Calculated properties

Q: What does GLLB-SC give for Ga4Al4Te3SeS4 in P3m1 (-1.5% uniaxial strain along [11-20])?
A: The calculated bandgap energy is 1.70 eV.